Simulation summary

## Ni at the Σ9 (114)[1-10] symmetric tilt boundary in body-centred cubic W, sitting substitutionally on W positions, solute excess counted as 4.69 solute atoms per nm²
r2SCAN + Landauer transport results
remark: this method missed its lab check on pure metals' clean boundaries; the functionals differ widely on the added resistance; may not be converged
impurity-induced excess boundary resistance (resistance × area): 0.44 fΩ m²
area-specific resistance: 1.77 fΩ m²
mean electron reflection probability: 60.6 %
Landauer G/A: 0.3430 ×10¹⁵ S/m²

## Mn at the grain boundary of a Σ7 (321)[-111] symmetric tilt bicrystal of fcc Cu, sitting substitutionally on Cu positions, solute excess counted as 1.05 solute atoms per nm²
PBEsol + Landauer transport results
remark: the same calculation in r2SCAN missed its lab check on pure metals' clean boundaries; the functionals differ widely on the added resistance; what a magnetic solute adds depends strongly on the functional; may not be converged
impurity-induced excess boundary resistance (resistance × area): 0.022 fΩ m²
area-specific resistance: 0.177 fΩ m²
mean electron reflection probability: 16.9 %
Landauer G/A: 0.9522 ×10¹⁵ S/m²